Relaxed structures from a DFT study of an adlayer of dmbd on Al/Ru-terminated RuAl(110)

They can include metastable forms and reference structures, such as a clean host or a free molecule. Learned potentials proposed many of the starting structures, and made any amorphous part.

A slab (Al32C30H50Ru32), relaxed in rev-vdW-DF2 with the first 32 atoms held:
144
Lattice="10.3674 0 0 -3.4558 9.7744 0 0 0 25" pbc="T T F"
Ru 0.864 1.222 6
Al 3.456 1.222 6
Ru 6.048 1.222 6
Al 8.639 1.222 6
Al 0 3.665 6
Ru 2.592 3.665 6
Al 5.184 3.665 6
Ru 7.776 3.665 6
Ru -0.864 6.109 6
Al 1.728 6.109 6
Ru 4.32 6.109 6
Al 6.912 6.109 6
Al -1.728 8.553 6
Ru 0.864 8.553 6
Al 3.456 8.553 6
Ru 6.048 8.553 6
Al 0 0 8.116
Ru 2.592 0 8.116
Al 5.184 0 8.116
Ru 7.776 0 8.116
Ru -0.864 2.444 8.116
Al 1.728 2.444 8.116
Ru 4.32 2.444 8.116
Al 6.912 2.444 8.116
Al -1.728 4.887 8.116
Ru 0.864 4.887 8.116
Al 3.456 4.887 8.116
Ru 6.048 4.887 8.116
Ru -2.592 7.331 8.116
Al 0 7.331 8.116
Ru 2.592 7.331 8.116
Al 5.184 7.331 8.116
Ru 0.847 1.227 10.209
Al 3.427 1.175 10.237
Ru 6.022 1.236 10.155
Al 8.617 1.232 10.242
Ru 2.636 3.642 10.206
Al 0.032 3.687 10.244
Ru 7.772 3.674 10.236
Ru -0.862 6.118 10.187
Ru 0.863 8.531 10.214
Ru 6.031 8.564 10.199
Al 5.202 3.7 10.253
Al 1.742 6.073 10.264
Ru 4.307 6.122 10.268
Al 6.891 6.125 10.256
Al -1.736 8.563 10.256
Al 3.463 8.569 10.258
Al 1.73 9.768 12.146
Al 10.327 0.038 12.207
Al 1.735 2.409 12.205
Al 6.864 2.407 12.198
Al -1.764 5 12.157
Al -0.007 7.261 12.158
Ru 4.274 2.373 12.303
Al 3.504 4.881 12.321
Al 5.216 7.396 12.273
Ru 7.776 0.058 12.439
Ru -0.866 2.61 12.385
Ru -2.589 7.433 12.472
Ru 2.628 7.398 12.49
Ru 0.953 4.747 12.55
Ru 6.017 4.817 12.618
Ru 2.613 0.1 12.73
H 1.362 6.306 13.169
C -0.677 4.34 13.817
H 2.163 8.376 13.942
H 6.95 0.464 13.985
H 7.176 4.444 14.043
H -1.512 5.104 13.971
C -1.068 7.607 14.04
H 0.97 2.1 14.119
H -0.054 7.129 14.08
H 0.166 0.626 14.208
C 1.213 1.005 14.176
H 7.58 2.736 14.189
C 6.686 3.391 14.171
H 5.846 5.787 14.214
H -0.74 8.731 14.181
H 4.326 1.889 14.269
C 3.925 0.818 14.391
C 4.849 5.249 14.441
C 6.668 7.799 14.371
H 2.681 3.366 14.517
C 1.922 4.178 14.49
H 5.592 7.57 14.488
H 6.628 8.885 14.538
H 4.844 0.23 14.575
H 4.126 6.058 14.589
C 7.893 0.186 14.669
C 2.512 7.578 14.738
H 2.507 5.067 14.764
H 8.513 1.061 14.899
H 1.744 6.855 15.02
C -0.379 4.064 15.235
C 5.952 3.366 15.394
C -1.597 7.28 15.401
C 1.776 0.819 15.546
C 5.019 4.362 15.549
C 7.434 7.265 15.539
C 0.925 3.961 15.57
C 3.111 0.773 15.669
C 3.149 8.143 15.844
C 4.062 9.244 15.815
H 7.975 4.409 15.987
H 5.83 1.417 16.236
C -1.409 4.086 16.332
H 0.053 6.292 16.369
H 0.038 1.53 16.536
H 7.356 2.203 16.489
C 6.285 2.386 16.457
C -0.6 7.168 16.509
H 0.06 8.045 16.491
H -3.214 9.556 16.586
C 0.785 0.733 16.655
H 5.662 7.005 16.724
H 8.857 3.095 16.799
H 3.506 5.271 16.764
C 6.75 6.972 16.846
C 4.355 4.597 16.866
H 4.697 0.058 16.955
C 3.755 0.615 17.023
C 1.343 3.749 16.998
H 8.671 0.793 17.09
H 2.195 3.065 17.061
H -1.107 4.761 17.145
H 2.106 6.734 17.116
H 7.02 5.975 17.227
C 2.797 7.579 17.206
C 4.571 9.691 17.168
H 4.004 3.666 17.323
H 3.987 1.58 17.502
H 5.961 2.71 17.455
H 1.647 4.695 17.479
H -1.065 7.105 17.504
H 0.535 3.334 17.612
H 5.06 5.05 17.584
H 7.03 7.694 17.634
H 3.097 0.066 17.709
H 1.215 0.817 17.661
H 5.133 8.906 17.693
H 7.187 0.187 17.832
H 3.681 7.245 17.77
H 2.302 8.332 17.842

A slab (Al32C30H50Ru32), relaxed in rev-vdW-DF2 with the first 32 atoms held:
144
Lattice="10.3674 0 0 -3.4558 9.7744 0 0 0 25" pbc="T T F"
Ru 0.864 1.222 6
Al 3.456 1.222 6
Ru 6.048 1.222 6
Al 8.639 1.222 6
Al 0 3.665 6
Ru 2.592 3.665 6
Al 5.184 3.665 6
Ru 7.776 3.665 6
Ru -0.864 6.109 6
Al 1.728 6.109 6
Ru 4.32 6.109 6
Al 6.912 6.109 6
Al -1.728 8.553 6
Ru 0.864 8.553 6
Al 3.456 8.553 6
Ru 6.048 8.553 6
Al 0 0 8.116
Ru 2.592 0 8.116
Al 5.184 0 8.116
Ru 7.776 0 8.116
Ru -0.864 2.444 8.116
Al 1.728 2.444 8.116
Ru 4.32 2.444 8.116
Al 6.912 2.444 8.116
Al -1.728 4.887 8.116
Ru 0.864 4.887 8.116
Al 3.456 4.887 8.116
Ru 6.048 4.887 8.116
Ru -2.592 7.331 8.116
Al 0 7.331 8.116
Ru 2.592 7.331 8.116
Al 5.184 7.331 8.116
Ru 0.873 1.201 10.246
Ru 6.079 1.203 10.234
Al 5.136 3.594 10.249
Ru 2.548 3.679 10.203
Ru 7.73 3.685 10.247
Ru -0.842 6.078 10.218
Al 1.742 6.136 10.225
Ru 4.324 6.089 10.154
Al 6.946 6.15 10.221
Al -1.743 8.511 10.244
Al 3.424 8.541 10.23
Ru 0.85 8.56 10.181
Ru 6.049 8.581 10.22
Al 3.495 1.271 10.257
Al 8.668 1.266 10.258
Al -0.041 3.615 10.269
Al 5.055 7.383 12.103
Al 3.521 4.864 12.184
Al -0.001 7.399 12.196
Al 1.732 9.755 12.224
Ru 2.575 0.02 12.327
Ru 7.793 0.019 12.299
Al 1.708 2.447 12.253
Al 6.86 2.509 12.279
Al -1.649 4.827 12.273
Ru 0.917 4.934 12.312
Ru 6.051 4.998 12.276
Al -3.356 9.727 12.319
Ru 4.337 2.461 12.667
Ru -2.528 7.162 12.677
Ru 2.552 7.286 12.726
Ru 9.428 2.491 12.865
H 1.978 4.911 13.98
H 0.419 5.798 13.976
H 5.328 5.946 13.981
H 6.349 7.473 13.956
C 9.479 0.231 14.089
C 1.569 5.988 14.117
C 6.398 6.313 14.09
H 5.075 9.381 14.13
H 6.407 1.104 14.219
H 5.018 0.099 14.252
C 5.286 1.192 14.252
H -2.053 8.054 14.309
C 2.248 0.344 14.409
H 9.043 1.243 14.363
H 6.894 3.018 14.413
H 7.964 4.355 14.44
C 7.98 3.249 14.476
H -0.381 9.366 14.502
C 3.739 3.446 14.567
C -1.52 7.069 14.601
H 2.738 1.269 14.737
H 1.08 2.134 14.699
C 0.24 2.834 14.686
H 2.639 3.37 14.654
H 0.67 3.832 14.692
H 3.924 4.538 14.655
C 3.272 7.871 14.718
H -0.478 7.342 14.819
H 4.336 7.563 14.764
H 3.31 8.961 14.858
C 6.803 9.651 15.334
C 6.855 6.097 15.443
C 1.24 0.005 15.465
C 4.936 1.625 15.637
C 1.735 6.236 15.564
C -2.233 6.502 15.72
C 4.259 2.77 15.8
C 8.486 2.88 15.843
C -0.56 2.693 15.944
C 2.595 7.22 15.88
H 5.713 4.494 16.217
H 0.069 5.073 16.277
H 4.917 6.056 16.343
H 5.455 8.262 16.26
C 5.891 5.554 16.433
C 5.918 9.233 16.479
H 8.552 0.182 16.604
H 1.646 4.376 16.593
C 1.099 5.324 16.555
H 1.365 9.495 16.582
H 6.406 0.477 16.702
C 5.327 0.687 16.732
H 6.564 2.86 16.834
H -0.749 8.868 16.752
C -1.5 9.669 16.793
H 2.53 0.816 16.966
C 7.627 2.881 17.077
H 3.606 4.355 17.127
C -1.718 6.503 17.135
H 1.169 2.357 17.2
C 3.878 3.294 17.166
H -0.727 6.956 17.212
C 0.089 2.497 17.286
C 2.954 7.519 17.32
H 3.63 8.374 17.413
H 6.438 9.129 17.438
H 6.236 5.64 17.472
H 3.016 2.754 17.591
H -1.655 5.49 17.558
H 1.1 5.743 17.571
H 5.075 1.052 17.738
H 7.852 2.013 17.717
H 7.811 3.77 17.704
H -2.139 9.497 17.665
H -0.322 1.613 17.801
H 3.445 6.658 17.804
H -2.4 7.08 17.782
H 4.698 3.189 17.894
H 2.057 7.741 17.921
H -0.091 3.354 17.959

A slab (Al32C30H50Ru32), relaxed in rev-vdW-DF2 with the first 32 atoms held:
144
Lattice="10.3674 0 0 -3.4558 9.7744 0 0 0 25" pbc="T T F"
Ru 0.864 1.222 6
Al 3.456 1.222 6
Ru 6.048 1.222 6
Al 8.639 1.222 6
Al 0 3.665 6
Ru 2.592 3.665 6
Al 5.184 3.665 6
Ru 7.776 3.665 6
Ru -0.864 6.109 6
Al 1.728 6.109 6
Ru 4.32 6.109 6
Al 6.912 6.109 6
Al -1.728 8.553 6
Ru 0.864 8.553 6
Al 3.456 8.553 6
Ru 6.048 8.553 6
Al 0 0 8.116
Ru 2.592 0 8.116
Al 5.184 0 8.116
Ru 7.776 0 8.116
Ru -0.864 2.444 8.116
Al 1.728 2.444 8.116
Ru 4.32 2.444 8.116
Al 6.912 2.444 8.116
Al -1.728 4.887 8.116
Ru 0.864 4.887 8.116
Al 3.456 4.887 8.116
Ru 6.048 4.887 8.116
Ru -2.592 7.331 8.116
Al 0 7.331 8.116
Ru 2.592 7.331 8.116
Al 5.184 7.331 8.116
Ru 6.068 1.192 10.216
Al 8.68 1.249 10.242
Ru 2.56 3.686 10.224
Ru 7.759 3.667 10.237
Ru -0.864 6.089 10.175
Al 1.735 6.144 10.223
Ru 4.33 6.095 10.185
Al -1.755 8.519 10.233
Al 3.417 8.514 10.247
Ru 0.836 8.579 10.173
Ru 6.039 8.565 10.21
Ru 0.883 1.218 10.26
Al 3.492 1.282 10.261
Al -0.021 3.626 10.274
Al 5.155 3.614 10.259
Al 6.92 6.11 10.252
Al -0.042 7.4 12.149
Al 5.178 0 12.217
Al 6.891 2.444 12.2
Al 3.429 4.932 12.203
Al 5.13 7.316 12.192
Ru 2.543 0.018 12.331
Al 1.736 2.484 12.294
Al -1.695 4.868 12.257
Ru 0.898 4.973 12.323
Al -3.385 9.715 12.303
Ru 4.332 9.769 12.271
Ru 5.984 4.93 12.376
Ru -2.545 7.21 12.441
Ru 2.489 7.355 12.704
Ru 4.309 2.417 12.828
Ru -0.877 2.522 12.782
H 0.295 5.568 13.936
C 9.38 0.296 14.025
C 1.002 6.517 14.086
H 5.564 7.092 14.1
H 7.392 7.798 14.112
H 4.884 9.6 14.112
H 4.712 3.7 14.184
H 7.667 4.274 14.223
C 5.419 5.978 14.245
H 0.162 7.241 14.22
H 4.768 0.002 14.282
H 9.095 1.371 14.273
H 6.938 2.726 14.263
C 7.95 3.194 14.291
C 2.126 0.159 14.415
H 6.182 0.977 14.372
C 5.071 1.077 14.385
H 4.359 5.857 14.491
C -2.247 6.95 14.519
H -0.558 9.13 14.545
C 0.316 2.928 14.626
H 2.658 1.062 14.743
H 1.074 2.135 14.714
C 3.703 3.307 14.666
H 0.909 3.857 14.654
C 3.167 7.955 14.716
H 3.036 4.178 14.764
H 4.252 7.87 14.809
H -1.356 7.46 14.892
H 2.987 9.023 14.901
C 6.636 9.672 15.285
C -2.381 9.677 15.444
C 6.189 5.8 15.479
C 1.504 6.394 15.494
C 7.476 6.268 15.61
C 8.469 2.944 15.675
C 4.665 1.442 15.759
C -0.569 2.859 15.834
C 2.533 7.182 15.826
C 3.949 2.59 15.905
H -0.201 5.225 16.123
H 4.715 9.703 16.267
C 5.722 9.3 16.427
H 6.488 2.8 16.525
H 4.409 5.145 16.461
C 0.732 5.636 16.522
H 5.628 8.204 16.49
C 5.432 5.424 16.709
H 1.122 9.317 16.724
C 7.537 2.766 16.839
H -0.917 8.786 16.757
C -1.752 9.5 16.807
H 6.132 0.341 16.886
C 5.048 0.527 16.874
H 1.318 4.793 16.908
C 8.057 6.337 17
H -1.371 6.884 17.015
H 2.153 0.677 17.126
H 1.093 2.574 17.18
C 0.007 2.669 17.209
H 2.889 3.956 17.221
H 7.713 1.796 17.333
C 3.503 3.052 17.269
H 5.908 4.617 17.276
C 2.904 7.35 17.284
H 8.24 5.345 17.436
H 0.497 6.261 17.399
H 5.387 6.283 17.401
H 3.779 7.99 17.431
H 6.069 9.648 17.409
H 7.693 3.523 17.625
H -2.434 9.163 17.593
H -0.396 1.761 17.684
H 7.364 6.856 17.685
H 2.932 2.28 17.804
H 3.109 6.381 17.765
H 4.758 0.903 17.864
H 4.37 3.28 17.909
H -0.248 3.504 17.885
H 2.071 7.794 17.856
